Simulation summary

binary-encounter-Bethe (BEB) theory on Hartree-Fock orbitals with an ωB97M-V threshold gives gaseous MeCpH (name: 1-methylcyclopentadiene) (remark: not checked against measurements) a k_iz (Maxwellian, T_e = 2 eV) of 5.5e-16 m³/s, a k_iz (Maxwellian, T_e = 3 eV) of 3.5e-15 m³/s, a k_iz (Maxwellian, T_e = 5 eV) of 2e-14 m³/s and a k_iz (Maxwellian, T_e = 10 eV) of 9.7e-14 m³/s.

PBEsol predicts that SrCu2Si2 [I4/mmm] (remark: not checked against measurements) has a ballistic-limit conductance per cross-sectional area, current crossing the (001) plane of 0.680 ×10¹⁵ S/m², a ballistic-limit conductance per cross-sectional area, current crossing the (100) plane of 0.571 ×10¹⁵ S/m², a ballistic-limit conductance per cross-sectional area, current crossing the (110) plane of 0.559 ×10¹⁵ S/m², a ballistic-limit conductance per cross-sectional area, current crossing the (101) plane of 0.595 ×10¹⁵ S/m², a ballistic-limit conductance per cross-sectional area, current crossing the (111) plane of 0.572 ×10¹⁵ S/m² and a direction-averaged specific Sharvin conductance of 0.611 ×10¹⁵ S/m².

HSE06 (partly with r2SCAN force constants) + T-matrix and Boltzmann transport predicts that calcium on the zinc site in wurtzite ZnO [P6_3mc, No. 186] (neutral charge state, isotropic average) (remark: the same calculation in r2SCAN missed its lab check) has a threshold defect concentration (10% decrease in lattice thermal conductivity κ_lat, 300 K) of 4.3e+19 cm⁻³ and a threshold defect concentration (50% decrease in lattice thermal conductivity κ_lat, 300 K) of 7e+20 cm⁻³.

LAK on r2SCAN geometries gives an H atom (of a hydroxyl; nearest O at 0.970 and 2.42 Å; its O has In at 2.15 Å (which has 6 O), In at 2.16 Å (5 O), In at 2.64 Å (6 O)) at interstitial H (charge +1; as a hydroxyl; nearest metals In at 2.5 Å, In at 2.6 Å, In at 2.9 Å, In at 3.2 Å and Zn at 3.2 Å) in amorphous ternary oxide containing indium and zinc in a mole ratio of 1 to 1 (remark: such values missed their lab check, which had only other elements; a learned potential made the glass; includes a lasting rearrangement of the glass) a nuclear quadrupole coupling constant C_Q of ²H of 0.290 MHz and a quadrupolar asymmetry parameter η_Q of 0.05.

PBEsol (partly with r2SCAN force constants) + T-matrix and Boltzmann transport predicts that V on Si's site in 3C-SiC [F-43m] (charge +1, no free-carrier scattering) (remark: the same calculation in r2SCAN missed its lab check on dopants that give free carriers; the defect's scattering is probably a little low; may not be converged in the phonon mesh; from a small supercell, whose images affect the defect strongly) has a threshold defect concentration (10% decrease in lattice thermal conductivity κ_lat, 300 K) of 7.7e+18 cm⁻³ and a threshold defect concentration (50% decrease in lattice thermal conductivity κ_lat, 300 K) of 1.3e+20 cm⁻³.

rev-vdW-DF2//r2SCAN+rVV10 gives the etch step (*Ge)(*Si)SiCl2 + Cl(g) → (*Si)SiCl3 + *Ge• (Cl• breaking the Si-Ge back bond, from the Si side; once the site has reacted with 1 Cl2) on Si0.5Ge0.5(100)-(2×1) slab with every dimer atom bonded to a single Cl (1.22 nm² slab cell) (remark: r2SCAN+rVV10 missed its lab check on barriers; includes the strain of a crowded layer; its electronic state is in doubt; one random arrangement of the alloy; semilocal DFT tends to lower or remove radicals' barriers; the saddle covers only a later part of the step; without the halogen atom's spin-orbit coupling) an apparent activation barrier relative to the separated reactants of -1.73 eV.

r2SCAN gives a free-standing 1.04 nm diameter [110] nanowire of Mo [Im-3m] (24 atoms per repeat, 300 K, current along the wire) (remark: not checked against measurements; magnetic here, unlike the bulk, perhaps spuriously) a ballistic conductance G with a rigid -0.2 eV shift of the Fermi level of 9.22 G₀, a ballistic conductance G with a rigid -0.1 eV shift of the Fermi level of 8.61 G₀, a ballistic conductance G with a rigid +0.1 eV shift of the Fermi level of 7.69 G₀ and a ballistic conductance G with a rigid +0.2 eV shift of the Fermi level of 7.57 G₀.

LAK on r2SCAN geometries predicts that an In atom (bonded to 6 O at 2.12 to 2.45 Å) in amorphous In-Ga oxide (In:Ga = 2:1) (defect-free, quenched sample 1) (remark: such values missed their lab check, which had only other elements; a learned potential made the glass) has a ¹¹⁵In NMR quadrupolar coupling parameter C_Q of 253 MHz.

r2SCAN predicts that a Zn atom (bonded to 4 O; 3.64 Å from the defect) at interstitial H (charge -1; as H on metal; nearest metals Zn at 1.6 Å, In at 2.0 Å, Zn at 2.8 Å, Zn at 3.5 Å and Zn at 3.6 Å) in In-Ga-Zn oxide (amorphous, 2:1:2 metal atomic ratio) (remark: not checked against measurements; a learned potential made the glass; usually not the lowest form at this charge; without the cell's charged background, about 0.2 eV higher per unit of positive charge; with the core hole its sign may differ) has a ΔE_B(Zn 1s, initial state) with respect to the pristine-film Zn average of -0.03 eV and a defect-induced initial-state shift in the Zn 1s binding energy of the same atom of -0.14 eV.

harmonic transition-state theory on RPBE//rev-vdW-DF2 gives the reaction Ru(acac)3* → Ru(CH3C(O)CHC(CH2)O)(acac)2* + H* on Ru(0001) (acac: acetylacetonate) (remark: an adsorbed state has a lower form, perhaps behind a barrier; the reactant is unbound in this method, so this means little) a log10 of the forward rate constant in s⁻¹ at 200 °C of 11.3, a log10 of the forward rate constant in s⁻¹ at 300 °C of 11.6 and a log10 of the forward rate constant in s⁻¹ at 400 °C of 11.8.

RPBE//r2SCAN+rVV10 predicts that the reaction N-SiHCl2* + NH3 → N-SiHCl(NH2)* + HCl (co-reactant's ligand exchange; following N-H* + SiHCl3 → N-SiHCl2* + HCl; the grafted Si is bonded to one NH of the surface) on β-Si3N4(0001) bearing 6.0 NH2 groups and 6.0 NH groups per nm² (in-plane supercell area 1.50 nm²) (remark: r2SCAN+rVV10 missed its lab check on barriers) has an activation barrier from the adsorbed state of 0.14 eV, a relative energy of the transition state (zero = separated reactants) of 0.40 eV and an effective energy barrier including the desorption step (largest climb from any state to any later state) of 0.58 eV.

LAK on r2SCAN geometries gives Cd-substituted InP (F-43m, 1.56% Cd occupancy on the In site, 3.1×10²⁰ cm⁻³) (ordered doping with neutral centers, lattice parameters constrained to undoped r2SCAN+rVV10 values, excluding spin-orbit coupling) (remark: not checked against measurements) a ΔE_V on doping (host-core aligned) of 0.058 eV, a VBM spectral weight of 94 %, a fraction of the valence band edge state on cadmium of 1.9 %, a conduction-band shift ΔE_c relative to the undoped crystal, aligned at the host cores of 0.029 eV, a Bloch spectral weight of the CB edge of 99 % and a Cd share of the CB edge of 0.3 %.

DD-PBE0 on HSE06 geometries gives the boron interstitial in m-HfO2 (charge +2, spin 1/2, about C1 symmetry, nucleus: B with 3 O at 1.44 to 1.48 Å and 3 Hf at 2.60 to 2.71 Å, part of the defect and with the most spin) (remark: this charge is never the stable one) an isotropic hyperfine parameter a for ¹¹B of 287 MHz, a ¹¹B anisotropic hyperfine constant b (A∥ = a + 2b) of 29.6 MHz and a net spin within the atom's Voronoi cell of 0.497 electrons.

optB88-vdW//rev-vdW-DF2 predicts that NiCp adsorbed on Ni-terminated δ-Ni2Si(100) (axes b < a < c) (remark: the same calculation in rev-vdW-DF2 missed its lab check) has an E_form (ref. Ni(s), CH4(g), H2(g)) of 4.26 eV.

harmonic transition-state theory on optB88-vdW//rev-vdW-DF2 gives the elementary step Mo(NH3)I* → Mo(NH2)I* + H* on β-Mo2N(001) (Mo/N termination) (remark: the same calculation in rev-vdW-DF2 missed its lab check on barriers) a log10 of the forward rate constant in s⁻¹ at 200 °C of 5.4, a log10 of the forward rate constant in s⁻¹ at 300 °C of 6.5 and a log10 of the forward rate constant in s⁻¹ at 400 °C of 7.3.

PBEsol gives the band of the skeletal bend at CH bonded to two C (mixed with the skeletal bend at C bonded to two C and N; the 3rd highest in wavenumber of 5 such; one mode per cell) at the reacting site after the step aniline → NHPh* + H* (aniline dissociates at a bond to H) on pristine Cu(111) slab (0.9 nm² per periodic cell) (remark: such values missed their lab check in r2SCAN+rVV10; the product may have lower forms) an ω_harm of 674 1/cm.

PBEsol ΔSCF on r2SCAN+rVV10 geometries gives an N atom (in C8H26N4Zr; bonded to 2 C and Zr; one of 2 alike) of reacted Zr(NMe2)4 (turned into C8H26N4Zr (with H2 from the slab, on O)) on hydroxylated α-cristobalite SiO2(101) (single silanols, 4.9 OH/nm²) (adsorbed at a surface density of 0.61 × 10¹⁴ per cm²) (remark: its lab check passed, but had no case like this; other products may be lower) a BE(N 1s) relative to E_vac of the surface prior to adsorption (single-line experimental calibration) of 403.56 eV.

scalar-relativistic r2SCAN predicts that an isolated system of one neutral manganese atom and one neutral nickel atom (lowest-energy electronic solution found) has an ε_HOMO(R = 0.6 Å) of -4.58 eV, an ε_HOMO(R = 0.7 Å) of -4.20 eV, an ε_HOMO(R = 0.8 Å) of -4.40 eV, an ε_HOMO(R = 0.9 Å) of -3.57 eV, an ε_HOMO(R = 1 Å) of -3.44 eV and an ε_HOMO(R = 1.1 Å) of -3.71 eV.

r2SCAN predicts that an In atom (bonded to 5 O; 3.65 Å from the defect) at an O vacancy holding two H (charge 0; as two H on metals; the missing O was bonded to 2 Ga and 2 Zn; nearest metals Ga at 1.8 Å, Zn at 2.1 Å, Ga at 2.7 Å, Zn at 2.7 Å and Zn at 3.6 Å) in low-density amorphous InGaZnO4 (5.24 g/cm³) (remark: such values missed their lab check, which had only other elements; a learned potential made the glass; includes a lasting rearrangement of the glass) has a ¹¹⁵In NMR quadrupolar coupling parameter C_Q of 172 MHz and a quadrupolar asymmetry parameter η_Q of 0.74.

r2SCAN with HSE06 band edges predicts that carbon on the oxygen site in trigonal LiNbO3 (remark: such peaks were too low in GaN) has a luminescence band maximum for radiative capture of a hole by the defect with charge -2 of 2.11 eV.

LDA gives monoclinic (P21/c) ZrO2 with La on 6.25% of the cation sites and compensating vacancies on 1.56% of the O sites, with the dopants filling adjacent cation planes in turn, normal to the polar phase's b axis (stress-free, Zr30La2O63 cell) (remark: not checked against measurements) a relative energy with respect to the ferroelectric Pca2_1 phase of -17.5 meV per formula unit.

r2SCAN + spin-orbit coupling + Boltzmann transport with a constant mean free path gives IrCuAl2 [Cmme] (r2SCAN structure, axes a < c < b) (remark: the same calculation in r2SCAN missed its lab check; a component's sign depends on the scattering that is assumed; so anisotropic that a polycrystal's value can lie far from the mean) an ordinary R_H (B ∥ a, B → 0, 295 K) of 13.5 ×10⁻¹⁰ m³/C, an ordinary Hall coefficient for B ∥ b and ω_cτ ≪ 1 at 295 K (R_H < 0 for electrons) of 16.8 ×10⁻¹⁰ m³/C, an ordinary weak-field Hall coefficient at 295 K with the field along the c axis (negative for electron-like carriers) of -23.2 ×10⁻¹⁰ m³/C and an orientation-averaged normal Hall coefficient at 295 K (low field, negative for n-type conduction) of 2.40 ×10⁻¹⁰ m³/C.

scalar-relativistic r2SCAN predicts that an isolated system of one neutral boron atom and one neutral lutetium atom (zero of energy at infinitely separated atoms, lowest electronic state obtained) (remark: not checked against measurements) has an interaction energy at a separation of 1.6 Å of 1.436 eV, an interaction energy at a separation of 1.8 Å of -0.981 eV and an interaction energy at a separation of 2 Å of -2.279 eV.

transition-state theory on ωB97M-V//r2SCAN+rVV10 predicts that the reaction O-H* + HfCl4 → O-HfCl3* + HCl at a full inhibitor layer of butanal (bound by butanal + H* → C4H9O*; 3.0 per nm²), less one molecule per cell, on hydroxylated m-ZrO2(-111), bridging OH coverage 4.5 nm⁻² (1.33 nm² periodic slab, gas held at 10 Pa) (remark: not checked against measurements; from a constrained structure, not a true saddle; the true top may be higher; with estimated vibrations) has an Arrhenius activation energy E_a with the adsorbed state as initial state, T = 250 °C of 0.55 eV, a log10 of the rate constant from the adsorbed state in s⁻¹ at 250 °C of 7.8 and a log10 γ (γ = reaction probability per collision) at 250 °C of 0.0.

r2SCAN gives O_i at the 52.2° Σ75 (3 -4 0)/(2 -11 10) asymmetric GB in RuAl (CsCl type) (127 sites prescreened with a machine-learned potential, this one at rank 115 from the most stable, 0.75 solute atoms per square nanometre) (remark: not checked against measurements) an energy change on segregation from the most stable site in bulk RuAl (negative for binding) of 0.47 eV.

HISS gives an S vacancy near the interface of an amorphous Al2O3 layer on a MoS2 monolayer (monolayer MoS2 side of interface 2, 1.5 Å in, site with 3 Mo neighbours) (remark: one site in one model; the same calculation in HSE06 missed its lab check) an energy separation from the monolayer MoS2 VBM up to the (+1/0) transition level of 0.12 eV.

r2SCAN+rVV10 + spin-orbit coupling gives O_Se defect in a free-standing GaSe monolayer (remark: depends on the cell's size; such values missed their lab check) a (0/−1) CTL above the VBM of 2.63 eV, a (0/−1) CTL below the CBM of -0.06 eV, a CTL (0/-1) w.r.t. vacuum of -3.43 eV, a (−1/−2) CTL above the VBM of 3.35 eV, a (−1/−2) CTL below the CBM of -0.78 eV and a CTL (-1/-2) w.r.t. vacuum of -2.71 eV.

LAK on r2SCAN geometries gives a Ga atom (bonded to 5 O; to 4 O without the defect; 3.71 Å from the defect) at an O vacancy (charge +2; the missing O was bonded to 1 Ga and 3 Zn; nearest metals Ga at 2.1 Å, Zn at 2.2 Å, Zn at 2.2 Å, Zn at 2.2 Å and Ga at 3.0 Å) in amorphous ternary oxide containing gallium and zinc in a mole ratio of 1 to 1 (remark: such values missed their lab check; a learned potential made the glass; includes a lasting rearrangement of the glass) a ⁷¹Ga quadrupolar coupling constant C_Q of -26.7 MHz.

PBEsol predicts that Y on Zr's site in a stack of monoclinic ZrO2(010) between TiN(001) electrodes with 5.5 more O per nm² (interface 1, 2.9 Å from the electrode's outer plane, site bound to 7 O, 9.2×10¹³ /cm²) (remark: one site in one model) has a Bader charge transfer from defect to electrode, in electrons gained by the electrode of -0.37 and a Bader charge of the Y atom of 2.17 e.

HSE06 (relaxed in HSE06) predicts that a-In-Ga-Zn-O (In:Ga:Zn = 3:1:2) containing an H_i defect (sample #3, 168 atoms) (remark: a learned potential made the glass; not checked against measurements; the RPA puts such levels lower in energy) has an E_CBM − ε(+1/-1) for the lowest-energy site at each q (hydride only at q = -1) of -0.98 eV and an E_c − E(+1/-1), lowest-energy site for each charge state of -0.67 eV.

unimolecular rate theory on ωB97M(2)//PBE0-D3(BJ) predicts that gaseous Al(Me-amd)I2 (10 Pa in 100 Pa of N2, Me-amd: N,N'-dimethylacetamidinate) (remark: the same calculation in ωB97M-V missed its lab check on main-group rates) has a log10(k_max / s⁻¹) for total one-step unimolecular decomposition at 100 °C, with k_max an upper bound of -23.2, a log10(k_max / s⁻¹) for total one-step unimolecular decomposition at 200 °C, with k_max an upper bound of -15.4, a log10(k_max / s⁻¹) for total one-step unimolecular decomposition at 300 °C, with k_max an upper bound of -10.3, a log10(k_max / s⁻¹) for total one-step unimolecular decomposition at 400 °C, with k_max an upper bound of -6.7 and a lower bound on decomposition temperature T_dec, defined by a total one-step unimolecular rate of 0.01 s⁻¹ of 600 °C.

rev-vdW-DF2 predicts that CH3CC(ads) on CoSi2(111) with Si termination has a Bader net charge Q_ads of -1.42 e, a Δφ on adsorption at 1.12 nm² per adsorbate of -0.42 eV and a largest harmonic frequency of the adsorbed species of 3014 1/cm.